DFT results

Task: estimate the r2SCAN result for RhMn2V3 in No. 123.
Answer: average Bader charge of V 0.76 e, average Bader charge of Mn -0.53 e and average Bader charge of Rh -1.22 e